{"formula": "monoclinic AtBiS", "sg": "No. 11", "xc": "PET-MAD-S 1.6 (machine-learned potential)", "remark": "doubtful: it relaxed to a cell whose proportions differ from the given one's by over 8%", "enthalpy of formation [eV per atom]": -0.50}
{"formula": "tetragonal Fr2H4Zn", "sg": "No. 139", "xc": "r2SCAN+SOC", "enthalpy of formation [eV per atom]": -0.13}
{"formula": "trigonal HgMn3Se2Te2", "sg": "No. 156", "xc": "MS2", "remark": "not the ground state; doubtful: it includes the strain energy of another functional's geometry", "enthalpy of formation [eV per atom]": -0.33}
{"formula": "tetragonal AlGaPbSe4", "sg": "No. 125", "xc": "revTPSS", "remark": "doubtful: it includes the strain energy of another functional's geometry", "enthalpy of formation [eV per atom]": -0.73}
{"formula": "monoclinic FN3Sr", "sg": "No. 11", "xc": "BEEF-vdW", "enthalpy of formation [eV per atom]": -1.34}
{"formula": "trigonal Se6SnTaTi", "sg": "No. 156", "xc": "BEEF-vdW", "enthalpy of formation [eV per atom]": -0.68}
{"formula": "LaInSiSn", "sg": "Pmmm", "xc": "PBEsol", "enthalpy of formation [eV per atom]": -0.45}
{"formula": "L21 HfInPd2", "xc": "rVV10", "enthalpy of formation [eV per atom]": -0.64}
{"formula": "orthorhombic AlIn2N4Sc", "sg": "No. 65", "xc": "optB88-vdW", "remark": "doubtful: it includes the strain energy of another functional's geometry", "enthalpy of formation [eV per atom]": -0.84}
{"formula": "BaLaCuS2Se", "sg": "Cmcm", "xc": "PBEsol", "enthalpy of formation [eV per atom]": -1.72}
{"formula": "cubic F6InLa", "sg": "No. 225", "xc": "WC", "enthalpy of formation [eV per atom]": -3.27}
{"formula": "cubic Cl6Cs2Si", "sg": "No. 225", "xc": "HSE06", "enthalpy of formation [eV per atom]": -1.65}
{"formula": "NbW3S8", "sg": "R-3m", "xc": "LDA", "remark": "doubtful: it includes the strain energy of another functional's geometry", "enthalpy of formation [eV per atom]": -0.83}
{"formula": "tetragonal Li2O4SrTi", "sg": "No. 121", "xc": "PBEsol", "enthalpy of formation [eV per atom]": -2.78}
{"formula": "rhombohedral Al2As5B2In", "sg": "No. 160", "xc": "PBEsol", "enthalpy of formation [eV per atom]": 0.05}
{"formula": "tetragonal AsCa4ClS2", "sg": "No. 139", "xc": "WC", "enthalpy of formation [eV per atom]": -1.96}
{"formula": "inverse perovskite Ba3OPb", "xc": "PBEsol+D3", "enthalpy of formation [eV per atom]": -1.47}
{"formula": "tetragonal Au2InTa2", "sg": "No. 139", "xc": "vdW-DF-cx", "remark": "doubtful: it includes the strain energy of another functional's geometry", "enthalpy of formation [eV per atom]": 0.00}
{"formula": "cubic AuBe2", "sg": "No. 227", "xc": "SCAN", "enthalpy of formation [eV per atom]": -0.26}
{"formula": "HfTi2SSe5", "sg": "P3m1", "xc": "r2SCAN+D3(BJ)", "enthalpy of formation [eV per atom]": -1.43}
{"formula": "Ni3N", "sg": "P-6m2", "observed": "Ni3N (P6322): formation enthalpy 0.85 kJ/mol (298 K)", "xc": "r2SCAN", "enthalpy of formation [eV per atom]": 0.24}
{"formula": "rhombohedral CHf2NNb", "sg": "No. 160", "xc": "optB86b-vdW", "remark": "doubtful: it includes the strain energy of another functional's geometry", "enthalpy of formation [eV per atom]": -1.13}
{"formula": "tetragonal HfO4Sn", "sg": "No. 141", "xc": "PBEsol", "enthalpy of formation [eV per atom]": -2.39}
{"formula": "Ti3WAl2", "sg": "P4/mmm", "xc": "r2SCAN+SOC", "enthalpy of formation [eV per atom]": -0.33}